Calculated properties

r²SCAN predicts that CoPd2Se4 (Imma) has an electrons per atom (filled shells, Co 3d) of 7.7, a band centre from the Fermi level (filled shells, Co 3d) of -1.84 eV, an electrons per atom (filled shells, Pd 4d) of 8.9, a band centre from the Fermi level (filled shells, Pd 4d) of -3.34 eV, an electrons per atom (filled shells, Se 4p) of 4.3 and a band centre from the Fermi level (filled shells, Se 4p) of -3.91 eV.
r²SCAN+rVV10 predicts that Rb2MoSe3 (C2/m) has a mean Bader basin volume (Rb) of 29.7 Å³, a mean Bader basin volume (Mo) of 17.9 Å³ and a mean Bader basin volume (Se) of 42.2 Å³.
r²SCAN+rVV10 predicts that C9H12N6OS (P-1, triclinic) has a mean Bader basin volume (C) of 7.5 Å³, a mean Bader basin volume (H) of 4.8 Å³, a mean Bader basin volume (O) of 18.2 Å³, a mean Bader basin volume (N) of 14.7 Å³ and a mean Bader basin volume (S) of 28.3 Å³.
GW (G0W0@r²SCAN) predicts that YLaO3 (Imma, orthorhombic) has a quasiparticle weight at valence top of 0.76 and a quasiparticle weight at conduction bottom of 0.82.
r²SCAN+U predicts that ZrMnBa2O6 (Fm-3m, cubic) has a bulk modulus of 170 GPa.
HSE predicts that W2ScNaO8 (P2/c, monoclinic) has a calculated least direct gap of 4.83 eV, a calculated band gap with spin-orbit coupling of 4.76 eV and a calculated least direct gap with spin-orbit coupling of 4.81 eV.
r²SCAN+rVV10 gives TaCs2I2Cl4 (I4/mmm, tetragonal) a magnetisation of 0.038 T.
r²SCAN predicts that Rh5Mg2B3 (P4/mbm, tetragonal) has a unscreened plasma energy of free electrons of 4.19 eV, a least unscreened plasma energy over polarisations of 3.61 eV, a lowest plasmon of 16.91 eV, a sunlight absorbed by an opaque piece of 46 %, a daylight through a 10 nm film of 29 % and a width of hyperbolic range of 0.00 eV.
r²SCAN gives Ru2GdSiP (I4mm, tetragonal) an electrons per atom (filled shells, Si 3p) of 2.7, a band centre from the Fermi level (filled shells, Si 3p) of -3.96 eV, an electrons per atom (filled shells, P 3p) of 3.4 and a band centre from the Fermi level (filled shells, P 3p) of -4.98 eV.
r²SCAN+rVV10 shifted to the HSE06 gap gives C22H34Co2N2O20 (P-1, triclinic) a refractive index at long wavelengths of 1.65, an electronic permittivity of 2.71, a refractive index at 589 nm of 1.67, a birefringence at long wavelengths of 0.241, a birefringence at 589 nm of 0.262 and a Abbe number of 37.
r²SCAN predicts that AuNiMg2 (P4/mmm, tetragonal) has a quadrupole coupling size (Ni) of 2.44 MHz and a highest NQR line (Ni) of 1.22 MHz.
r²SCAN predicts that Yb2PdB2O6 (P-1, triclinic) has a net magnetic moment of 0.00 μB per atom.
r²SCAN+rVV10 gives NpMnBa2S5 (Cmc21, orthorhombic) an electron density of states mass of 11 m_e, an effective density of conduction states at 300 K of 9e+20 per cm³, a distance to the next conduction band of its spin of 0.00 eV, a hole mass of 5.0 m_e, a hole density of states mass of 5.2 m_e and an effective density of valence states at 300 K of 3e+20 per cm³.
r²SCAN gives Na2OHI (P21/m, monoclinic) a mean electron effective mass of 0.35 electron masses.
r²SCAN gives CoCe2Ge (P21/m, monoclinic) a site moments (Co) of -0.04 μB.
Measurements on CuY3GeS7 (P63) find a density of 4.314 g/cm³ (hexagonal, calculated from lattice parameters, X-ray diffraction). r²SCAN predicts that CuY3GeS7 (P63, hexagonal) has a shear modulus of 32.5 GPa, a Young's modulus of 83.8 GPa, a Poisson ratio of 0.29, a density of 4.24 g/cm³, a hydrostatic bulk modulus of 62.3 GPa and a universal anisotropy index of 1.5.